## IrAgBi2O8 (P2/m, no. 10), Se_Bi, sublattice concentration 1/4
HSE06 results
density of states within about 0.4 eV of the Fermi level: 0.369 states/eV per atom

## V4GaC3 (P63/mmc, no. 194), B_C (site 1 of 2), 5.56% B substitution
HSE06 results
density of states within about 0.4 eV of the Fermi level: 0.284 states/eV per atom